First-principles data

Task: estimate the r2SCAN+rVV10 with HSE06 band edges result for ZnTe(110) on top of CdSiAs2(101).
Answer: valence band lineup (ZnTe measured from CdSiAs2) -0.193 eV and conduction band lineup (ZnTe measured from CdSiAs2) 0.387 eV

Task: estimate the r2SCAN+rVV10 with HSE06 band edges result for Ge(111) on top of ThO2(111).
Answer: valence band lineup (Ge measured from ThO2) 2.10 eV and conduction band lineup (Ge measured from ThO2) -3.26 eV

Q: What does r2SCAN+rVV10 with HSE06 band edges give for SnS(100) on top of AlTaO4(010)?
A: The valence band lineup (SnS measured from AlTaO4) is 2.97 eV and the conduction band lineup (SnS measured from AlTaO4) is -0.782 eV.

Task: estimate the r2SCAN+rVV10 with HSE06 band edges result for monoclinic HfZrO4(001) [ferroelectric hafnia (100)] on top of Ar(100).
Answer: valence band lineup (HfZrO4 measured from Ar) 2.64 eV and conduction band lineup (HfZrO4 measured from Ar) -2.05 eV

Task: estimate the r2SCAN+rVV10 with HSE06 band edges result for Fddd RuGa2(001) on Fm-3m SrF2(111).
Answer: valence band lineup (RuGa2 measured from SrF2) 6.12 eV and conduction band lineup (RuGa2 measured from SrF2) -2.36 eV

Task: estimate the r2SCAN+rVV10 with HSE06 band edges result for SrAgP(10-10) on top of InGaP2(100) [zincblende (110)].
Answer: valence band lineup (SrAgP measured from InGaP2) 0.986 eV and conduction band lineup (SrAgP measured from InGaP2) 0.149 eV

Task: estimate the r2SCAN+rVV10 with HSE06 band edges result for Pm-3m CsBr(110) on F-43m TaRuSb(110), fit 2.
Answer: valence band lineup (CsBr measured from TaRuSb) -3.61 eV and conduction band lineup (CsBr measured from TaRuSb) 0.707 eV

Q: What does r2SCAN+rVV10 with HSE06 band edges give for Sr3P4(110) on top of SrSnO3(010)?
A: The valence band lineup (Sr3P4 measured from SrSnO3) is 2.71 eV and the conduction band lineup (Sr3P4 measured from SrSnO3) is 0.636 eV.